Simulation summary

wurtzite BP(10-10) slab, 11.1 Å thick layer by LDA (remark: doubtful: it includes the strain energy of another functional's geometry) -> surface energy per unit area 1.73 J m-2
SnGe2SeTe2 (P3m1), (11-20) surface, 6.3 Å film by PET-OMat-S (machine-learned potential) -> surface energy per unit area 0.34 J m-2
NiFe (C2), (100) surface, 6.0 Å film by PET-OMat-S (machine-learned potential) -> surface energy per unit area 2.03 J m-2
AgO (P42/mmc), (101) surface, 5.6 Å film by MACE-MPA-0 (machine-learned potential) -> surface energy per unit area 0.36 J m-2
ordered PbS0.8Se0.2(11-20) slab (R-3m), 8.6 Å thick layer by PET-MAD-S 1.6 (machine-learned potential) -> surface energy per unit area 0.28 J m-2
ordered ZnS0.8Te0.2(100) slab (I-4m2), 7.8 Å thick layer by PBE (remark: doubtful: it includes the strain energy of another functional's geometry) -> surface energy per unit area 0.32 J m-2
BiSb3(11-20) slab (R3m), 4.4 Å thick layer by PBE+D3 (remark: doubtful: it includes the strain energy of another functional's geometry) -> surface energy per unit area 0.44 J m-2
HfN (P63/mmc), (10-10) surface, 8.2 Å film by PBE -> surface energy per unit area 2.05 J m-2
ordered Sc0.8Al0.2N(100) slab (C2/m), 4.5 Å thick layer by PET-OMAD-S (machine-learned potential) -> surface energy per unit area 3.49 J m-2
ordered CrP0.5As0.5(100) slab (Pmn21), 4.7 Å thick layer by PBE (remark: doubtful: it includes the strain energy of another functional's geometry) -> surface energy per unit area 1.70 J m-2
CoNiB2(010) slab (Amm2), 7.3 Å thick layer by LDA (remark: doubtful: it includes the strain energy of another functional's geometry) -> surface energy per unit area 3.37 J m-2
MgTaNbO6(100) slab (P42nm), 4.8 Å thick layer by PBEsol (remark: doubtful: it includes the strain energy of another functional's geometry) -> surface energy per unit area 1.14 J m-2
MnZn4Se5(11-20) slab (R3m), 8.2 Å thick layer by AM05 (remark: doubtful: it includes the strain energy of another functional's geometry) -> surface energy per unit area 0.42 J m-2
W2Mo3 (C2/m), (100) surface, 12.8 Å film by PBE (remark: doubtful: it includes the strain energy of another functional's geometry) -> surface energy per unit area 3.08 J m-2
WMo2 (I4/mmm), (110) surface, 4.4 Å film by EAM (force field) -> surface energy per unit area 2.31 J m-2
Ti2Cu(001) slab (I4/mmm), 10.6 Å thick layer by r2SCAN -> surface energy per unit area 2.83 J m-2
ordered TiSi0.5Ge0.5(010) slab (C2/m), 5.4 Å thick layer by PBEsol -> surface energy per unit area 1.84 J m-2
ZrN (P63/mmc), (10-10) surface, 8.2 Å film by PBE (remark: doubtful: it includes the strain energy of another functional's geometry) -> surface energy per unit area 1.51 J m-2
cubic SnTe(001) slab, 12.6 Å thick layer by WC (remark: doubtful: it includes the strain energy of another functional's geometry) -> surface energy per unit area 0.24 J m-2
CaMg2Sb2 (P-3m1), (10-11) surface, 14.2 Å film by r2SCAN -> surface energy per unit area 0.83 J m-2
In2GaAs3(11-20) slab (P3m1), 4.2 Å thick layer by LDA (remark: doubtful: it includes the strain energy of another functional's geometry) -> surface energy per unit area 0.54 J m-2
Ga2Al2GeO8 (C2/m), (001) surface, 15.2 Å film by MACE-MPA-0 (machine-learned potential) -> surface energy per unit area 1.14 J m-2
Al2Cu(001) slab (P2/m), 6.5 Å thick layer by MACE-MPA-0 (machine-learned potential) -> surface energy per unit area 0.90 J m-2
HfMoCN(11-20) slab (P3m1), 7.4 Å thick layer by PBEsol -> surface energy per unit area 2.90 J m-2